DFT results

* (111) face of silicon with F at a coverage of 5.2 nm⁻² substituting for Cl in an original termination of one Cl per outermost atom, recoil ejection of SiF from the surface, single 7.684 eV recoil event, entire SiF fragment knocked perpendicularly away from the surface, initially held by 3 Si–Si bonds with its Si atom 2.06 Å lower than the highest atom, lateral cell area 1.15 nm², 0 K: r2SCAN molecular dynamics SiF kinetic energy perpendicular to the surface at 9.41 fs 6.77 eV, SiF kinetic energy perpendicular to the surface at 19.96 fs 4.66 eV, SiF kinetic energy perpendicular to the surface at 33.5 fs 2.64 eV, SiF kinetic energy perpendicular to the surface at 49.78 fs 2.00 eV, SiF kinetic energy perpendicular to the surface at 67.86 fs 1.59 eV, SiF kinetic energy perpendicular to the surface at 90.69 fs 1.22 eV